| Compound | Case | Functional | Remark | Result |
|---|---|---|---|---|
| bare Mo(110) | P atom (bonded to 4 Mo of the surface) of reacted PCl3 (split into P (on Mo) and 3 × Cl (on Mo)), coverage 0.89 per nm² | PBEsol ΔSCF on r²SCAN+rVV10 geometries | its lab check passed, but had no case like this; other products may be lower | P 2p3/2 BE (vs. E_F, one-point calibration to experiment) 128.22 eV |
| gaseous trimethyl(trimethylphosphine)gold (AuMe3(PMe3)) | P atom (bonded to 3 C and Au), isolated molecule | HSE06 ΔSCF on r²SCAN+rVV10 geometries | its lab check passed, but lacked some of these elements | E_B(P 2p3/2) (E_vac = 0, calibrated to one experimental line) 136.92 eV; XPS chemical shift of P 2p3/2 vs. P bonded to 3 H in PH3(g) -0.12 eV |